In2O3 in the amorphous state, O atom (bonded to 3 In; 2.72 Å from the defect) at an O vacancy holding two H (charge +2; as one H on metal and a hydroxyl; the missing O was bonded to 4 In; nearest metals In at 2.0 Å, In at 2.1 Å, In at 2.7 Å, In at 2.8 Å and In at 3.8 Å) by HSE06 on r²SCAN geometries (remark: such values missed their lab check; a learned potential made the glass) -> C_Q (e²qQ/h) of ¹⁷O 5.67 MHz
amorphous HfO2 with 6.7 OH per nm², tetrakis(dimethylamido)hafnium adsorbed on a full inhibitor layer of bis(dimethylamino)dimethylsilane (bound by SiMe2(NMe2)2 + H* → SiC4H12N* + C2H7N; 1.7 per nm²), 1.19 nm² cell, gas at 10 Pa by transition-state theory on r²SCAN+rVV10 (remark: not checked against measurements; one patch of a glass that a learned potential made; with estimated vibrations) -> log10 of the fractional coverage of physisorbed or chemisorbed intact molecules in equilibrium with the gas at 250 °C, not counting reactions -7.4
amorphous In-Ga-Zn oxide (In:Ga:Zn = 2:1:1), O atom (bonded to 1 In and 2 Ga; 2.92 Å from the defect) at an O vacancy (charge 0; the missing O was bonded to 3 In and 1 Zn; nearest metals Zn at 1.8 Å, In at 1.9 Å, In at 2.1 Å, In at 2.2 Å and In at 3.6 Å) by DFT-r2SCAN (remark: not checked against measurements; a learned potential made the glass; includes a lasting rearrangement of the glass; with the core hole its sign may differ) -> initial-state O 1s core-level binding energy shift relative to the O average in the defect-free film -0.05 eV, defect-induced initial-state shift in the O 1s binding energy of the same atom 0.05 eV
F at the coherent interface of W(001) with TiN(001), 1 solute per 0.80 nm², 1:1 surface unit cell match, twist angle 0°, TiN strain 5.9% and 5.9% by DFT-r2SCAN (remark: not checked against measurements; an idealized interface, with no sites tried inside the TiN; a lower, rearranged form isn't counted) -> ΔE_seg for the most stable segregation site, bulk W substitutional reference (negative = attractive) -2.11 eV
the reaction Al(C2H5)3* + ScCl3* → Al(C2H5)3Cl* + ScCl2* on Al/Sc-terminated Al3Sc(111) by RPBE//rev-vdW-DF2 (remark: the saddle is only one stage's, and another may be higher; DFT didn't follow the whole path) -> energy barrier measured from the isolated adsorbed reactants 1.31 eV
bare Co(0001), bis(ethylcyclopentadienyl)ruthenium adsorbed on a full inhibitor layer of (dimethylamino)trimethylsilane (bound by SiMe3(NMe2) → SiC5H14N* + ½ H2; 2.0 per nm²), 1.47 nm² cell, gas at 10 Pa by transition-state theory on optB88-vdW//r²SCAN+rVV10 (remark: not checked against measurements; with estimated vibrations) -> log10 of the fractional coverage of physisorbed or chemisorbed intact molecules in equilibrium with the gas at 250 °C, not counting reactions -4.6
Ni(CO)3(PF3)(g) dissociating to Ni(CO)2(PF3)(g) and CO(g) by r²SCAN-D4//ωB97X-D3(BJ) (remark: not checked against measurements) -> bond cleavage energy at 0 K 1.55 eV
polar orthorhombic HfO2 (space group 29) with cation-site In at 6.25% and compensating O vacancies on 1.56% of the O sublattice, (001) film, biaxial strain ε = 0%, one quasi-random cation arrangement in a Hf30In2O63 cell by DFT (LDA) (remark: not checked against measurements) -> direction-averaged clamped-strain static permittivity 20.8, film k value (static, out-of-plane, fixed strain) 21.3, ε∞ (mean) 5.12, long-axis (a) static dielectric constant, strain-clamped 18.6, clamped static relative permittivity along b 22.6, εc at fixed strain (static, polar axis) 21.3